Computed values

tetragonal Al7P5As2 in I-4m2, tetragonal / r2SCAN / mass per unit volume: 2.770 g cm⁻³ / mean NN distance: 2.387 angstrom / lattice parameter along the a axis: 3.911 angstrom / lattice parameter c: 38.69 angstrom / mean Al-site bond distance (CN = 4): 2.395 angstrom
triclinic Ga2Te2ClBr in P-1, triclinic, P-1-type order, 100% pairs of dissimilar atoms / r²SCAN+D3(BJ) / mass per unit volume: 4.412 g cm⁻³ / mean NN distance: 2.370 angstrom
trigonal Mo2CrNbN4 in P-3m1, trigonal / r2SCAN / mass per unit volume: 8.371 g cm⁻³ / mean NN distance: 2.127 angstrom / lattice parameter along the a axis: 2.846 angstrom / lattice parameter c: 11.11 angstrom / mean Nb-site bond distance (CN = 6): 2.266 angstrom
monoclinic Zn2HgSe2Te in Cm, monoclinic / HSE06 / mass per unit volume: 6.338 g cm⁻³ / mean NN distance: 2.532 angstrom / lattice parameter along the a axis: 13.99 angstrom / lattice constant b: 4.238 angstrom / lattice parameter c: 6.018 angstrom / cell angle beta (conventional cell): 115.1 degrees
cubic BaTiO3 in Pm-3m, cubic, -1.6% isotropic strain within the (001) plane / r2SCAN / mass per unit volume: 6.186 g cm⁻³ / mean NN distance: 2.141 angstrom / shortest O–neighbor distance in the first coordination shell: 1.967 angstrom / maximum distance from O to its first-shell neighbors: 2.023 angstrom / strain along the (001) plane normal: 1.200 %; vs experimental value: unstrained BaTiO3 (cubic, Pm-3m): density 6.02 g/cm³
rhombohedral Y4PdAu2Zn in R-3m, rhombohedral / r2SCAN / mass per unit volume: 8.483 g cm⁻³ / mean NN distance: 3.039 angstrom / lattice parameter along the a axis: 5.034 angstrom / lattice parameter c: 24.65 angstrom / mean Au-site bond distance (CN = 14): 3.290 angstrom
tetragonal CsLi2Cl3 in P-4m2, tetragonal / HSE06 / mass per unit volume: 2.734 g cm⁻³ / mean NN distance: 2.594 angstrom / lattice parameter along the a axis: 4.049 angstrom / lattice parameter c: 9.379 angstrom / average distance from the Cl site to its first coordination shell: 2.411 angstrom
rhombohedral CuSnAs in R-3m, rhombohedral / r²SCAN+rVV10 / mass per unit volume: 6.959 g cm⁻³ / mean NN distance: 2.512 angstrom / lattice parameter along the a axis: 4.015 angstrom / lattice parameter c: 26.37 angstrom / mean Cu-site bond distance (CN = 7): 2.574 angstrom